Calculated properties

According to DFT (r2SCAN), the tetragonal AlTiN2 (001) surface (P4/mmm) (TiN termination above AlN) has a workfunction of 1.6 eV.
At the DFT (r2SCAN) level, the tetragonal ScAg2 (101) surface (I4/mmm) (Sc termination above Ag) shows a workfunction of 3.2 eV.
According to DFT (r2SCAN), the (101) surface of Er2Mg2Ru (I4/mmm) (ending in half a plane of Ru over Mg) has a workfunction of 3.5 eV.
At the DFT (r2SCAN) level, the tetragonal La2Ni4GaP3 (001) surface (P-4m2) (La termination above P) shows a workfunction of 2.5 eV.